DFT results

[r2SCAN shifted to the HSE06 gap] monoclinic Rb₂TiSi₆O₁₅ (Cc): direct optical absorption onset E_onset at 1 μm⁻¹ = 5.58 eV, theoretical energy difference ΔE (absorption onset minus band gap) = 0.03 eV, direct optical absorption onset E_onset at 10 μm⁻¹ = 5.84 eV, optical absorption coefficient for vertical transitions at a wavelength of 589 nm = 0.00 per μm, theoretical maximum power conversion efficiency of a 0.5 μm thick solar cell from direct absorption = 0.0 %
[r2SCAN shifted to the HSE06 gap] monoclinic Sr₂Ge₃O₈ (C2/m): direct optical absorption onset E_onset at 1 μm⁻¹ = 5.08 eV, theoretical energy difference ΔE (absorption onset minus band gap) = 0.41 eV, direct optical absorption onset E_onset at 10 μm⁻¹ = 6.08 eV, optical absorption coefficient for vertical transitions at a wavelength of 589 nm = 0.00 per μm, theoretical maximum power conversion efficiency of a 0.5 μm thick solar cell from direct absorption = 0.0 %
[r2SCAN+rVV10 shifted to the HSE06 gap] CaEuI4 (P2/m): direct optical absorption onset E_onset at 1 μm⁻¹ = 3.13 eV, theoretical energy difference ΔE (absorption onset minus band gap) = 0.07 eV, direct optical absorption onset E_onset at 10 μm⁻¹ = 6.61 eV, optical absorption coefficient for vertical transitions at a wavelength of 589 nm = 0.00 per μm, theoretical maximum power conversion efficiency of a 0.5 μm thick solar cell from direct absorption = 3.3 %
[r2SCAN shifted to the HSE06 gap] Lu2ZrO5 (Cmcm): direct optical absorption onset E_onset at 1 μm⁻¹ = 6.21 eV, theoretical energy difference ΔE (absorption onset minus band gap) = 0.41 eV, direct optical absorption onset E_onset at 10 μm⁻¹ = 6.64 eV, optical absorption coefficient for vertical transitions at a wavelength of 589 nm = 0.00 per μm, theoretical maximum power conversion efficiency of a 0.5 μm thick solar cell from direct absorption = 0.0 %
[r2SCAN shifted to the HSE06 gap with spin–orbit coupling] tetragonal strontium fluoride iodide (P4/nmm): direct optical absorption onset E_onset at 1 μm⁻¹ = 5.40 eV, theoretical energy difference ΔE (absorption onset minus band gap) = 0.20 eV, direct optical absorption onset E_onset at 10 μm⁻¹ = 5.84 eV, optical absorption coefficient for vertical transitions at a wavelength of 589 nm = 0.00 per μm, theoretical maximum power conversion efficiency of a 0.5 μm thick solar cell from direct absorption = 0.0 %
[r2SCAN shifted to the HSE06 gap] KCu3P3O8F6 (C2/c): direct optical absorption onset E_onset at 1 μm⁻¹ = 4.50 eV, theoretical energy difference ΔE (absorption onset minus band gap) = 0.23 eV, direct optical absorption onset E_onset at 10 μm⁻¹ = 4.85 eV, optical absorption coefficient for vertical transitions at a wavelength of 589 nm = 0.00 per μm, theoretical maximum power conversion efficiency of a 0.5 μm thick solar cell from direct absorption = 0.0 %
[r2SCAN+U shifted to the HSE06 gap] monoclinic YMnTeO₆ (C2/c): direct optical absorption onset E_onset at 1 μm⁻¹ = 3.22 eV, theoretical energy difference ΔE (absorption onset minus band gap) = 0.03 eV, direct optical absorption onset E_onset at 10 μm⁻¹ = 4.66 eV, optical absorption coefficient for vertical transitions at a wavelength of 589 nm = 0.00 per μm, theoretical maximum power conversion efficiency of a 0.5 μm thick solar cell from direct absorption = 1.0 %
[r2SCAN+U+rVV10 shifted to the HSE06 gap] CoSeO3·H2O (P21/c): direct optical absorption onset E_onset at 1 μm⁻¹ = 4.78 eV, theoretical energy difference ΔE (absorption onset minus band gap) = 0.11 eV, direct optical absorption onset E_onset at 10 μm⁻¹ = 5.56 eV, optical absorption coefficient for vertical transitions at a wavelength of 589 nm = 0.00 per μm, theoretical maximum power conversion efficiency of a 0.5 μm thick solar cell from direct absorption = 0.0 %
[r2SCAN shifted to the HSE06 gap with spin–orbit coupling] orthorhombic Bi₂TaO₅F (Pca2₁): direct optical absorption onset E_onset at 1 μm⁻¹ = 4.11 eV, theoretical energy difference ΔE (absorption onset minus band gap) = 0.72 eV, direct optical absorption onset E_onset at 10 μm⁻¹ = 4.72 eV, optical absorption coefficient for vertical transitions at a wavelength of 589 nm = 0.00 per μm, theoretical maximum power conversion efficiency of a 0.5 μm thick solar cell from direct absorption = 0.1 %
[r2SCAN+rVV10 shifted to the HSE06 gap] orthorhombic caesium hydride (Cmcm): direct optical absorption onset E_onset at 1 μm⁻¹ = 3.59 eV, theoretical energy difference ΔE (absorption onset minus band gap) = 0.13 eV, direct optical absorption onset E_onset at 10 μm⁻¹ = 4.08 eV, optical absorption coefficient for vertical transitions at a wavelength of 589 nm = 0.00 per μm, theoretical maximum power conversion efficiency of a 0.5 μm thick solar cell from direct absorption = 0.9 %
[r2SCAN shifted to the HSE06 gap] tetragonal FrLaNb₂O₇ (P4/mmm): direct optical absorption onset E_onset at 1 μm⁻¹ = 4.27 eV, theoretical energy difference ΔE (absorption onset minus band gap) = 1.21 eV, direct optical absorption onset E_onset at 10 μm⁻¹ = 5.05 eV, optical absorption coefficient for vertical transitions at a wavelength of 589 nm = 0.00 per μm, theoretical maximum power conversion efficiency of a 0.5 μm thick solar cell from direct absorption = 0.2 %
[r2SCAN+rVV10 shifted to the HSE06 gap] monoclinic Rb₂NaPuCl₆ (P2₁/c): direct optical absorption onset E_onset at 1 μm⁻¹ = 6.05 eV, theoretical energy difference ΔE (absorption onset minus band gap) = 2.33 eV, direct optical absorption onset E_onset at 10 μm⁻¹ = 6.29 eV, optical absorption coefficient for vertical transitions at a wavelength of 589 nm = 0.00 per μm, theoretical maximum power conversion efficiency of a 0.5 μm thick solar cell from direct absorption = 0.0 %
[r2SCAN shifted to the HSE06 gap] rhombohedral Ba₂PbB₆O₁₂ (R3̄): direct optical absorption onset E_onset at 1 μm⁻¹ = 5.55 eV, theoretical energy difference ΔE (absorption onset minus band gap) = 0.19 eV, direct optical absorption onset E_onset at 10 μm⁻¹ = 5.59 eV, optical absorption coefficient for vertical transitions at a wavelength of 589 nm = 0.00 per μm, theoretical maximum power conversion efficiency of a 0.5 μm thick solar cell from direct absorption = 0.0 %
[r2SCAN shifted to the HSE06 gap] Li2LaGdF8 (I-4): direct optical absorption onset E_onset at 1 μm⁻¹ = 9.89 eV, theoretical energy difference ΔE (absorption onset minus band gap) = 0.01 eV, direct optical absorption onset E_onset at 10 μm⁻¹ = 10.59 eV, optical absorption coefficient for vertical transitions at a wavelength of 589 nm = 0.00 per μm, theoretical maximum power conversion efficiency of a 0.5 μm thick solar cell from direct absorption = 0.0 %
[r2SCAN shifted to the HSE06 gap] rhombohedral Na₃Pa₃UN₈ (R3̄m): direct optical absorption onset E_onset at 1 μm⁻¹ = 3.59 eV, theoretical energy difference ΔE (absorption onset minus band gap) = 0.34 eV, direct optical absorption onset E_onset at 10 μm⁻¹ = 4.00 eV, optical absorption coefficient for vertical transitions at a wavelength of 589 nm = 0.00 per μm, theoretical maximum power conversion efficiency of a 0.5 μm thick solar cell from direct absorption = 1.0 %
[r2SCAN shifted to the HSE06 gap with spin–orbit coupling] trigonal IrPCl₂ (P3m1): direct optical absorption onset E_onset at 1 μm⁻¹ = 3.40 eV, theoretical energy difference ΔE (absorption onset minus band gap) = 0.25 eV, direct optical absorption onset E_onset at 10 μm⁻¹ = 3.58 eV, optical absorption coefficient for vertical transitions at a wavelength of 589 nm = 0.00 per μm, theoretical maximum power conversion efficiency of a 0.5 μm thick solar cell from direct absorption = 1.5 %
[r2SCAN+rVV10 shifted to the HSE06 gap] monoclinic C₆H₄Ag₂N₄ (P2₁/c): direct optical absorption onset E_onset at 1 μm⁻¹ = 3.63 eV, theoretical energy difference ΔE (absorption onset minus band gap) = 0.21 eV, direct optical absorption onset E_onset at 10 μm⁻¹ = 3.91 eV, optical absorption coefficient for vertical transitions at a wavelength of 589 nm = 0.00 per μm, theoretical maximum power conversion efficiency of a 0.5 μm thick solar cell from direct absorption = 0.9 %
[r2SCAN shifted to the HSE06 gap] orthorhombic La₂GeO₄Se (Pbcm): direct optical absorption onset E_onset at 1 μm⁻¹ = 3.51 eV, theoretical energy difference ΔE (absorption onset minus band gap) = 0.13 eV, direct optical absorption onset E_onset at 10 μm⁻¹ = 3.71 eV, optical absorption coefficient for vertical transitions at a wavelength of 589 nm = 0.00 per μm, theoretical maximum power conversion efficiency of a 0.5 μm thick solar cell from direct absorption = 1.4 %
[r2SCAN+U shifted to the HSE06 gap] NiSiF6 (R-3): direct optical absorption onset E_onset at 1 μm⁻¹ = 6.61 eV, theoretical energy difference ΔE (absorption onset minus band gap) = 0.22 eV, direct optical absorption onset E_onset at 10 μm⁻¹ = 7.92 eV, optical absorption coefficient for vertical transitions at a wavelength of 589 nm = 0.00 per μm, theoretical maximum power conversion efficiency of a 0.5 μm thick solar cell from direct absorption = 0.0 %
[r2SCAN+rVV10 shifted to the HSE06 gap] triclinic C₁₈H₁₅Cl₃O₂ (P1̄): direct optical absorption onset E_onset at 1 μm⁻¹ = 3.18 eV, theoretical energy difference ΔE (absorption onset minus band gap) = 0.00 eV, direct optical absorption onset E_onset at 10 μm⁻¹ = 3.20 eV, optical absorption coefficient for vertical transitions at a wavelength of 589 nm = 0.00 per μm, theoretical maximum power conversion efficiency of a 0.5 μm thick solar cell from direct absorption = 3.0 %
[r2SCAN+U shifted to the HSE06 gap] BiCdFeO4 (Cmcm): direct optical absorption onset E_onset at 1 μm⁻¹ = 3.13 eV, theoretical energy difference ΔE (absorption onset minus band gap) = 0.27 eV, direct optical absorption onset E_onset at 10 μm⁻¹ = 3.35 eV, optical absorption coefficient for vertical transitions at a wavelength of 589 nm = 0.00 per μm, theoretical maximum power conversion efficiency of a 0.5 μm thick solar cell from direct absorption = 3.7 %
[r2SCAN shifted to the HSE06 gap] tetragonal Sc₂P₃N₇ (P4̄2₁m): direct optical absorption onset E_onset at 1 μm⁻¹ = 4.76 eV, theoretical energy difference ΔE (absorption onset minus band gap) = 0.57 eV, direct optical absorption onset E_onset at 10 μm⁻¹ = 5.00 eV, optical absorption coefficient for vertical transitions at a wavelength of 589 nm = 0.00 per μm, theoretical maximum power conversion efficiency of a 0.5 μm thick solar cell from direct absorption = 0.0 %
[r2SCAN shifted to the HSE06 gap] monoclinic Rb₃Tb₂DyO₆ (C2/m) (remark: 4f levels left out): direct optical absorption onset E_onset at 1 μm⁻¹ = 5.20 eV, theoretical energy difference ΔE (absorption onset minus band gap) = 0.15 eV, direct optical absorption onset E_onset at 10 μm⁻¹ = 5.51 eV, optical absorption coefficient for vertical transitions at a wavelength of 589 nm = 0.00 per μm, theoretical maximum power conversion efficiency of a 0.5 μm thick solar cell from direct absorption = 0.0 %
[r2SCAN shifted to the HSE06 gap] tetragonal potassium tetrafluoridobromate(III) (I4/mcm): direct optical absorption onset E_onset at 1 μm⁻¹ = 6.44 eV, theoretical energy difference ΔE (absorption onset minus band gap) = 1.32 eV, direct optical absorption onset E_onset at 10 μm⁻¹ = 6.64 eV, optical absorption coefficient for vertical transitions at a wavelength of 589 nm = 0.00 per μm, theoretical maximum power conversion efficiency of a 0.5 μm thick solar cell from direct absorption = 0.0 %
[r2SCAN shifted to the HSE06 gap with spin–orbit coupling] triclinic Li₃BiO(OH)₄·2H₂O (P1̄): direct optical absorption onset E_onset at 1 μm⁻¹ = 5.27 eV, theoretical energy difference ΔE (absorption onset minus band gap) = 0.12 eV, direct optical absorption onset E_onset at 10 μm⁻¹ = 5.33 eV, optical absorption coefficient for vertical transitions at a wavelength of 589 nm = 0.00 per μm, theoretical maximum power conversion efficiency of a 0.5 μm thick solar cell from direct absorption = 0.0 %
[r2SCAN+U shifted to the HSE06 gap] rhombohedral FrMnF₃ (R3̄m): direct optical absorption onset E_onset at 1 μm⁻¹ = 6.30 eV, theoretical energy difference ΔE (absorption onset minus band gap) = 1.44 eV, direct optical absorption onset E_onset at 10 μm⁻¹ = 7.58 eV, optical absorption coefficient for vertical transitions at a wavelength of 589 nm = 0.00 per μm, theoretical maximum power conversion efficiency of a 0.5 μm thick solar cell from direct absorption = 0.0 %
[r2SCAN shifted to the HSE06 gap] Sr₅H(PO₄)₃ apatite: direct optical absorption onset E_onset at 1 μm⁻¹ = 5.80 eV, theoretical energy difference ΔE (absorption onset minus band gap) = 0.06 eV, direct optical absorption onset E_onset at 10 μm⁻¹ = 5.80 eV, optical absorption coefficient for vertical transitions at a wavelength of 589 nm = 0.00 per μm, theoretical maximum power conversion efficiency of a 0.5 μm thick solar cell from direct absorption = 0.0 %
[r2SCAN+rVV10 shifted to the HSE06 gap] triclinic C₂₁H₁₆O (P1̄): direct optical absorption onset E_onset at 1 μm⁻¹ = 3.55 eV, theoretical energy difference ΔE (absorption onset minus band gap) = 0.13 eV, direct optical absorption onset E_onset at 10 μm⁻¹ = 3.55 eV, optical absorption coefficient for vertical transitions at a wavelength of 589 nm = 0.00 per μm, theoretical maximum power conversion efficiency of a 0.5 μm thick solar cell from direct absorption = 1.0 %
[r2SCAN+rVV10 shifted to the HSE06 gap] monoclinic PO₂ (P2₁/m): direct optical absorption onset E_onset at 1 μm⁻¹ = 6.24 eV, theoretical energy difference ΔE (absorption onset minus band gap) = 0.07 eV, direct optical absorption onset E_onset at 10 μm⁻¹ = 6.45 eV, optical absorption coefficient for vertical transitions at a wavelength of 589 nm = 0.00 per μm, theoretical maximum power conversion efficiency of a 0.5 μm thick solar cell from direct absorption = 0.0 %
[r2SCAN+U shifted to the HSE06 gap] orthorhombic TlU₂O₆ (Imma): direct optical absorption onset E_onset at 1 μm⁻¹ = 2.91 eV, theoretical energy difference ΔE (absorption onset minus band gap) = 0.03 eV, direct optical absorption onset E_onset at 10 μm⁻¹ = 4.40 eV, optical absorption coefficient for vertical transitions at a wavelength of 589 nm = 0.00 per μm, theoretical maximum power conversion efficiency of a 0.5 μm thick solar cell from direct absorption = 1.9 %
[r2SCAN shifted to the HSE06 gap] monoclinic BaCu₂F₈ (C2): direct optical absorption onset E_onset at 1 μm⁻¹ = 3.55 eV, theoretical energy difference ΔE (absorption onset minus band gap) = 0.13 eV, direct optical absorption onset E_onset at 10 μm⁻¹ = 3.55 eV, optical absorption coefficient for vertical transitions at a wavelength of 589 nm = 0.00 per μm, theoretical maximum power conversion efficiency of a 0.5 μm thick solar cell from direct absorption = 1.0 %
[r2SCAN+rVV10 shifted to the HSE06 gap] orthorhombic YSI (Pmmn): direct optical absorption onset E_onset at 1 μm⁻¹ = 3.78 eV, theoretical energy difference ΔE (absorption onset minus band gap) = 0.26 eV, direct optical absorption onset E_onset at 10 μm⁻¹ = 3.96 eV, optical absorption coefficient for vertical transitions at a wavelength of 589 nm = 0.00 per μm, theoretical maximum power conversion efficiency of a 0.5 μm thick solar cell from direct absorption = 0.3 %